Calculated properties

hydrogen-terminated silicon (100)-(2×1) with one hydrogen atom at each end of every dimer, band of the Si-H stretch of SiH bonded to three Si (5 modes per cell) at the reacting site before the step Si-H* + Ir(acac)3 → Si-Ir(acac)2* + Hacac, 1.2 nm² cell / PBEsol / mean length of the stretching bonds: 1.506 Å
PtF6 (g) + 3 HCOOH (g) = Pt (s) + 3 CO2 (g) + 6 HF (g) / CCSD(T) with measured sublimation enthalpies / reaction enthalpy at 298 K: -11.93 eV
amorphous SiO2 with free surface OH in reconstructed form, with HF added at 5.5 per nm², recoil ejection of OSiF2(OH) from the surface, kick along the outward normal to the group OSiF2(OH) as a whole, which has 1 O-Si bond to the surface and whose O lies 2.54 Å below the highest atom, 1.45 nm² cell at 0 K / HSE06 on r2SCAN geometries (remark: not checked against measurements; a learned potential made the glass) / frozen-atom removal energy (to take neutral OSiF2(OH) far away with every atom frozen): 7.45 eV
4H-silicon carbide (P6_3mc, hexagonal), vacancy on the Si sublattice complexed with Si-site vanadium, 4H polytype, charge -1, spin 1, on the hexagonal site of Si and the quasi-cubic site of Si, about Cs symmetry, nucleus: Si with 4 C at 1.83 to 1.90 Å, 3.7 Å from the atom with the most spin, mean of 2 alike / HSE06 (remark: the isotropic part lacks core polarization) / isotropic ²⁹Si hyperfine coupling a: 12.0 MHz / axial ²⁹Si hyperfine coupling b (A∥ = a + 2b): 0.10 MHz
amorphous InGaO_x (In/Ga = 1/5), Ga atom (bonded to 4 O; 2.79 Å from the defect) at interstitial H (charge +1; as a hydroxyl; nearest metals Ga at 2.2 Å, Ga at 2.5 Å, In at 2.6 Å, Ga at 2.8 Å and Ga at 3.0 Å) / LAK on r2SCAN geometries (remark: such values missed their lab check; a learned potential made the glass; the sign means little, as η is near 1) / quadrupole coupling C_Q of ⁷¹Ga: 12.8 MHz
a single Au adatom at an A step (with a square microfacet) of Ru(0001) / transition-state theory on PBEsol (remark: the same calculation in r2SCAN+rVV10 missed its lab check on barriers) / rate per path of hopping on the terrace (25 °C): 1.2e+10 s⁻¹ / rate per path of hopping on the terrace (100 °C): 2.8e+10 s⁻¹
zincblende aluminum arsenide (F-43m, cubic), S at an interstitial site (S_i), in the lowest form on its migration path / r2SCAN (remark: not checked against measurements) / relaxation volume (charge 0): 21.0 Å³
theta-aluminium oxide, H at an interstitial site complexed with O-site F (H_i–F_O), charge +1, spin 1/2, on the O site with 3 Al at a mean 1.83 Å, about C1 symmetry, nucleus: Al with 3 O at 1.73 to 1.77 Å, 1 F at 1.86 Å and 1 H at 1.98 Å, 1.98 Å from the atom with the most spin / PBEsol on HSE06 geometries (remark: this charge is never the stable one; the isotropic part lacks core polarization) / isotropic ²⁷Al hyperfine coupling a: 72.7 MHz / axial ²⁷Al hyperfine coupling b (A∥ = a + 2b): 10.8 MHz
monoclinic HfO2 (P21/c), N on O's site next to interstitial Cu, charge -1, spin 1/2, on the O site with 4 Hf at a mean 2.20 Å, about C1 symmetry, nucleus: Hf with 7 O at 2.03 to 2.29 Å, 4.3 Å from the atom with the most spin / HSE06 (remark: this charge is never the stable one) / net spin on the atom (in its Voronoi cell): 0.016 electrons / net s spin on the atom (in its PAW sphere): 0.001 electrons / net p spin on the atom (in its PAW sphere): 0.001 electrons / net d spin on the atom (in its PAW sphere): 0.015 electrons
Si2N2O (Cmc21), Al on Si's site next to F on O's site, charge -1, spin 1/2, about C1 symmetry, nucleus: N with 3 Si at 1.71 to 1.78 Å, 1.78 Å from the atom with the most spin / PBEsol on HSE06 geometries (remark: this charge is never the stable one) / isotropic ¹⁴N hyperfine coupling a: 50.3 MHz / axial ¹⁴N hyperfine coupling b (A∥ = a + 2b): 4.42 MHz / quadrupole coupling eQVzz/h of ¹⁴N: -2.05 MHz / net spin on the atom (in its Voronoi cell): 0.104 electrons
Nb diffusion along the Σ17 (530)[001] symmetric tilt grain boundary in bcc Mo / r2SCAN (remark: this method missed its lab check) / energy of the substitutional Nb above the most stable state of Nb there: 0.00 eV / energy of the pair of substitutional Nb and a vacancy on Mo sites above the most stable state of Nb there: 1.29 eV / energy of the Nb interstitial or interstitialcy above the most stable state of Nb there: 1.62 eV
Ni(111) with 4.8 Br per nm² on its terrace, etch step *NiBr + *Br → NiBr2(g) (the Ni is an adatom, and takes Br from the terrace), 0.83 nm² cell / r2SCAN+rVV10 (remark: not checked against measurements; another form of the site takes a further ligand with no barrier) / reaction energy (to the adsorbed products, before desorption): -0.43 eV